First-principles data

Crystal, Symmetry, Case, Theory, WF [eV]
PdNi₅, "P-6m2, No. 187", "(11-20) face, 6.3 Å thin film", HISS, 4.3
CaRh₂GeP, "I4mm, No. 107", "(1 0 0) face, 10.1 Å thin film", r²SCAN, 4.0
La₃Ni₃Ge₂, -, "slab cut parallel to the (001) plane, with a thickness of about 8 Å, orientation given in the ordered crystal's own axes", HSE06, 3.4
BaCoAuP, "P4/nmm, No. 129", "(1 0 0) face, 7.6 Å thin film", BEEF-vdW, 3.5